According to optB88-vdW//rev-vdW-DF2, H2 adsorbed on Al/Sc-terminated Al3Sc(111) (remark: the same calculation in rev-vdW-DF2 missed its lab check on binding energies) has a Gibbs free energy change on adsorption (harmonic) at 200 °C and 10 Pa of 0.67 eV, a Gibbs free energy change on adsorption (harmonic) at 300 °C and 10 Pa of 0.85 eV and a Gibbs free energy change on adsorption (harmonic) at 400 °C and 10 Pa of 1.03 eV.
According to RPBE//r2SCAN+rVV10, aniline adsorbed on bare Ru(0001) (1.01 nm² cell) (remark: not checked against measurements) has a molecular adsorption energy (negative if bound) of -0.88 eV.
At the scalar-relativistic CCSD(T) level, an isolated neutral La–Bi atom pair (lowest electronic state found, head-on collision, by centre-of-mass energy) (remark: not checked against measurements; lacks spin-orbit coupling, which matters here) shows an internuclear separation at closest approach for E = 1 eV of 2.282 angstrom, an internuclear separation at closest approach for E = 3 eV of 2.181 angstrom, an internuclear separation at closest approach for E = 10 eV of 1.970 angstrom, an internuclear separation at closest approach for E = 30 eV of 1.700 angstrom and an internuclear separation at closest approach for E = 100 eV of 1.361 angstrom.
According to optB88-vdW//rev-vdW-DF2, the reaction RuH2(PF3)2* → RuH(PF3)2* + H* on Al-terminated RuAl(100) (remark: this method puts whole depositions too far uphill) has a ΔE_rxn (species adsorbed separately) of 0.54 eV.
At the r2SCAN+rVV10 level, a cluster of 5 Al atoms on the clean β-Si₃N₄(0001) surface (lowest form found, unreacted with the surface) (remark: this method missed its lab check; the program warned about an electronic state; the surface is metastable, as it has a lower form) shows an island binding energy per atom with respect to well-separated adatoms (> 0 if bound) of -0.68 eV and a single-atom removal energy, referenced to an isolated adatom on the surface of -0.72 eV.
At the r2SCAN level, the O–vacancy complex in Cu in Fm-3m, #225 (vacancies in equilibrium, under 1 bar of O2, if no compound forms) (remark: not checked against measurements) shows a log10 of the equilibrium concentration of dissolved O in atoms per host atom at 100 °C of -7.9, a log10 of the equilibrium concentration of dissolved O in atoms per host atom at 400 °C of -5.8 and a log10 of the equilibrium concentration of dissolved O in atoms per host atom at 800 °C of -4.8.
At the rev-vdW-DF2 level, CH₃CH₂CH₃(a) → CH₃CHCH₃(a) + H(a) on NiSi(111)-Ni/Si (remark: not checked against measurements) shows a ΔE_rxn (species adsorbed separately) of -0.88 eV.
At the PBEsol on rescaled r2SCAN geometries level, a free-standing [100] NW (diameter 0.48 nm) of AlPt in P2₁3, #198 (6 atoms per repeat, as Al3Pt3, 300 K, current along the wire) (remark: not checked against measurements; partly reconstructed from the ideal cut) shows a ballistic conductance of 3.00 G₀, a Sharvin conductance per unit cross section GSh/A of 1.31 ×10¹⁵ S/m², a ballistic G/A as a fraction of the bulk value of 6.27 and a conductivity ratio σ/σ_bulk assuming equal, constant relaxation times of 10.7.
At the r2SCAN+rVV10 level, isopropoxodimethylaluminium adsorbed on amorphous Al₂O₃ film surface with an areal OH density of 7.2/nm² (1.11 nm² cell) (remark: includes a surface proton's move; one patch of a glass that a learned potential made; the slab has a lower form) shows an adsorption-induced change in cell dipole moment, positive with the positive end outward of 0.06 e Å, a ΔE_ZPE of adsorption of 0.14 eV and an adsorption entropy ΔS_ads at 250 °C and 1 bar, harmonic approximation of -251 J/(mol K).
At the r2SCAN level, the Σ97 (940)[001] symmetric tilt grain boundary in fcc Al shows a radius of the largest interstitial hole, to the nearest nucleus of 2.38 angstrom.
According to optB88-vdW//rev-vdW-DF2, the reaction Ti(N(CH3)2)2* → Ti(CH3NCH2)(N(CH3)2)* + H* on Si/Ti-terminated C54-TiSi2(131) (axes a < b < c) (remark: the same calculation in rev-vdW-DF2 missed its lab check) has a forward activation barrier from the adsorbed reactant of 0.55 eV.
According to r2SCAN, RhMg₂ in I4/mmm, #139 (remark: not checked against measurements) has an electron-phonon coupling parameter of 0.165, a transport e-ph coupling strength in the a direction, λtr,a of 0.162, a c-axis transport electron–phonon coupling constant of 0.179 and an ωln (log-averaged phonon frequency) of 16.5 meV.
According to r2SCAN, nitrogen substituting for oxygen near the interface of amorphous Al₂O₃ on amorphous InGaZnO₄ (0.2 Å into the amorphous InGaZnO4 from interface 1) (remark: one site in one model; a metastable level in HSE06; the glass itself may hold the carrier; includes a wider rearrangement of the stack; the same calculation in HSE06 missed its lab check) has an E(+4/+3) − EV, with EV of amorphous InGaZnO₄ of 1.10 eV and an E(+3/+2) − EV, with EV of amorphous InGaZnO₄ of 0.74 eV.
According to r2SCAN+rVV10, rock-salt MgO with 2 Be for Mg in 16 formula units (one quasi-random cell, (001) film clamped to the lattice of TiN, space group P1) (remark: not checked against measurements) has an O contribution to the valence band maximum of 0.97, an oxygen character of the conduction-band-edge states of 0.50, a magnesium character of the conduction-band-edge states of 0.40 and a beryllium character of the conduction-band-edge states of 0.10.
According to HSE06 on r2SCAN+rVV10 geometries, layered hexagonal (held flat) Al0.75Sc0.25N with Ga on 8.33% of the cation sites (clamped to the wurtzite phase's (0001) plane at +3% biaxial strain, one quasi-random Al32Sc12Ga4N48 cell) (remark: not checked against measurements) has a ΔE relative to the wurtzite film of 127.8 meV per formula unit.
According to ωB97M-V/C-PCM//B3LYP-D4, the aqueous cleavage of the Si-N bond of Si(OH)3-N(SiH3)2 (a cluster model of silicon nitride) by water (helped by NH4⁺) (3 further explicit waters, etchant at 1 mol/L, associative path) (remark: this method missed its lab check) has a relative Gibbs energy of the pre-reactive complex (25 °C, separated reactants as zero) of 17.8 kJ/mol, an activation free energy ΔG‡ from the isolated reactants to TS1 at 25 °C (H transfer with formation of the Si-O bond) of 103.3 kJ/mol, a ΔG(separated reactants → intermediate adduct) at 25 °C of 93.5 kJ/mol and a Gibbs free energy of the product complex relative to the separated reactants at 25 °C of 3.4 kJ/mol.
According to r2SCAN, F_O–P_Si in sinoite (Si₂N₂O) (charge 0) (remark: such values missed their lab check) has an initial-state shift in O 1s core-electron binding energy (ΔCEBE) from its perfect-crystal value, for a single atom 4.1 Å from the defect center of -0.19 eV, an initial-state shift in N 1s core-electron binding energy (ΔCEBE) from its perfect-crystal value, for a single atom 4.3 Å from the defect center of 0.05 eV and an initial-state shift in N 1s core-electron binding energy (ΔCEBE) from its perfect-crystal value, for a single atom 6.6 Å from the defect center of -0.16 eV.
At the optB88-vdW//rev-vdW-DF2 level, CH₂CHCHC adsorbed on the Ir(111) surface (remark: the same calculation in rev-vdW-DF2 missed its lab check) shows a formation energy (reference species: CH₄(g), H₂(g)) of 3.21 eV.
According to ωB97X-D3(BJ), gaseous Si(SiMe3)Cl3⁻ (doublet, anion of: trichloro(trimethylsilyl)silane) has a Si–Si separation of 2.330 angstrom, a minimum Si–Cl distance between central atom and ligand of 2.128 angstrom, a center-to-ligand d_max(Si–Cl) of 2.290 angstrom, a smallest Cl-Si-Cl angle (at the central atom) of 98 degrees, a largest Cl-Si-Cl angle (at the central atom) of 159 degrees and a smallest Cl-Si-Si angle (at the central atom) of 95 degrees.
According to B3LYP-D4/C-PCM, the intermediate in the aqueous cleavage of the Ge-O bond of GeH2(SiH3)-OH (a cluster model of SiGe) by H2O2 (keeping its O-O bond) (3 further explicit waters, etchant at 1 mol/L, associative path; at this point: adduct) has a Ge(central)–O(leaving) bond length of 2.006 angstrom.
At the r2SCAN + harmonic transition-state theory level, a Ga dangling bond (backed by two As and one O) near the interface of Al2O3 on Ga-terminated GaAs(001) (0.5 Å into the GaAs from interface 2, the lower cation-terminated (001) face of GaAs against Al2O3, total charge +1, reaction: Ga-H + H in a bond of the channel → bare Ga + H2) (remark: one path at one site in one model; the bonds that change differ from those named; only H's modes are counted; no tunnelling; not checked against measurements) shows a kr,H/kr,D at 125 °C of 3.1 and a kr,H/kr,D at 400 °C of 2.4.
According to HSE06 on r2SCAN geometries, an O atom (bonded to 3 In at 2.02 to 2.14 Å) in amorphous phase of In-Ga-Zn-O with 3:1:2 cation stoichiometry (defect-free, quenched sample 4) (remark: such values missed their lab check; a learned potential made the glass) has a ¹⁷O NMR quadrupolar coupling parameter C_Q of 6.11 MHz.
According to harmonic transition-state theory on r2SCAN+rVV10//rev-vdW-DF2, the reaction Al(CH3)2Cl* + TiF4* → Al(CH3)2ClF* + TiF3* on Al-terminated γ-TiAl(110) (remark: the same calculation in rev-vdW-DF2 missed its lab check on barriers; the energy of spin polarization is rev-vdW-DF2's; a much lower path may exist; the slab's lower magnetic state isn't used) has a common logarithm of the rate constant of the back reaction in s⁻¹ per site, at 300 °C and unit coverages of 2.0.
At the ωB97M-V//ωB97X-D3(BJ) level, the reaction TeO(OH)₂⁺(g) → Te(OH)₂⁺(g) + O(g) (remark: not checked against measurements) shows a dissociation energy at 0 K of 2.42 eV.